DFT results

Calculations on Pd substituting for Sb (site 2 of 2) in hexagonal GeSb4Te7 (space group P-3m1) (1 in 16) with MACE-MPA-0 (machine-learned potential) (remark: doubtful: it includes the strain energy of another functional's geometry) yield a substitution energy E_sub of -0.04 eV. With r2SCAN+SOC, we obtain for S substituting for Se in Y6Te3Se2 (space group C2/m) (1 in 6) (remark: doubtful: it includes the strain energy of another functional's geometry) a substitution energy E_sub of -0.46 eV. With PET-OMat-S (machine-learned potential), we obtain for a gold-on-silicon substitution (Au_Si) in Ba3SiO5 (tribarium silicate) (space group I4/mcm, no. 140) (1/4 substitution) a substitution energy E_sub of 10.25 eV. Calculations on a sulfur-on-nitrogen substitution (S_N) in Hf2CN (space group I4_1/amd, no. 141) (1/8 substitution) with MACE-MPA-0 (machine-learned potential) yield a substitution energy E_sub of 2.19 eV. Calculations on a silicon-on-germanium substitution (Si_Ge) in Ir2LaGeP (space group Cmme, no. 67) (1/6 substitution) with DFT (PBEsol) yield a substitution energy E_sub of -0.53 eV. With MACE-MPA-0 (machine-learned potential), we obtain for a mercury substitutional (Hg_Al) in hcp aluminum (space group P6_3/mmc, no. 194) (1/48 substitution) a substitution energy E_sub of 0.74 eV. Calculations on a titanium-on-vanadium substitution (Ti_V) in palmierite-type barium orthovanadate (1/4 substitution) with hybrid DFT (HSE06) (remark: doubtful: it includes the strain energy of another functional's geometry) yield a substitution energy E_sub of 2.43 eV. Calculations on a germanium-on-carbon substitution (Ge_C) in GaTi2C MAX phase (space group P6_3/mmc, no. 194) (1/8 substitution) with DFT (LDA) (remark: doubtful: it includes the strain energy of another functional's geometry) yield a substitution energy E_sub of 3.92 eV. With DFT (r2SCAN), we obtain for a vanadium-on-titanium substitution (8-fold site) in Ti5Ge3 (space group P6_3/mcm, no. 193) (1/20 substitution) a substitution energy E_sub of 0.32 eV. Calculations on an antimony-on-germanium substitution (Sb_Ge) (site 2 of 3) in TiGe3O8 (space group Pmmm, no. 47) (1/9 substitution) with DFT (r2SCAN) (remark: doubtful) yield a substitution energy E_sub of 1.87 eV. With DFT (LDA), we obtain for a bromine-on-sulfur substitution (Br_S) in Ba3SSe2 (space group P-3m1, no. 164) (1/4 substitution) (remark: doubtful: it includes the strain energy of another functional's geometry) a substitution energy E_sub of 0.18 eV. With PET-OMat-S (machine-learned potential), we obtain for Pt substituting for Ni in Y2NiZn (space group Fm-3m) (1 in 8) a substitution energy E_sub of -1.77 eV. Calculations on a germanium-on-indium substitution (Ge_In) in InY4S2 (space group P2_1/m, no. 11) (1/4 substitution) with hybrid DFT (HSE06) yield a substitution energy E_sub of -0.52 eV. With hybrid DFT (HSE06), we obtain for a zirconium-on-niobium substitution (Zr_Nb) in Nb2SrBa3O9 (space group P-3m1, no. 164) (1/4 substitution) (remark: doubtful: it includes the strain energy of another functional's geometry) a substitution energy E_sub of 1.64 eV. Calculations on As substituting for Te (3-fold site) in AgTe3I (space group Pmna) (1 in 24) with hybrid DFT (HSE06) (remark: doubtful: it includes the strain energy of another functional's geometry) yield a substitution energy E_sub of 1.12 eV. With hybrid DFT (HSE06), we obtain for a zirconium-on-titanium substitution (Zr_Ti) (site 3 of 3) in Al2CrTi3C2 (space group P3m1, no. 156) (1/12 substitution) a substitution energy E_sub of 0.57 eV. Calculations on an antimony-on-titanium substitution (Sb_Ti) in MoTiSSe3 (space group P-6m2, no. 187) (1/6 substitution) with r2SCAN+D3(BJ) yield a substitution energy E_sub of 4.48 eV. With r2SCAN+rVV10, we obtain for an antimony-on-germanium substitution (Sb_Ge) (site 1 of 4) in Ni2YLaGe4 (space group C2, no. 5) (1/16 substitution) a substitution energy E_sub of 0.40 eV. With DFT (LDA), we obtain for a gallium-on-silicon substitution (Ga_Si) in ordered Ti5Ge1.5Si1.5 (space group P-62m, no. 189) (1/6 substitution) (remark: doubtful: it includes the strain energy of another functional's geometry) a substitution energy E_sub of 0.87 eV. With DFT (r2SCAN), we obtain for Pb substituting for Sc (site 4 of 4) in YSc4AlN6 (space group Pm) (1 in 16) a substitution energy E_sub of 7.30 eV. Calculations on an antimony-on-bismuth substitution (Sb_Bi) (site 2 of 2) in BiTaO4 (bismuth tantalate) (space group P-1, no. 2) (1/4 substitution) with SCAN (remark: doubtful: it includes the strain energy of another functional's geometry) yield a substitution energy E_sub of 0.12 eV. With rVV10, we obtain for a bromine-on-sulfur substitution (Br_S) in Ni5GeS2 (space group I4/mmm, no. 139) (1/8 substitution) a substitution energy E_sub of 0.60 eV. With r2SCAN+rVV10, we obtain for a vanadium-on-titanium substitution in Ni7Ti (space group Fm-3m, no. 225) (1/4 substitution) (remark: doubtful: it includes the strain energy of another functional's geometry) a substitution energy E_sub of 0.84 eV. Calculations on a platinum-on-palladium substitution (Pt_Pd) in In5PdZr (space group P4/mmm, no. 123) (1/4 substitution) with hybrid DFT (HSE06) yield a substitution energy E_sub of -0.06 eV.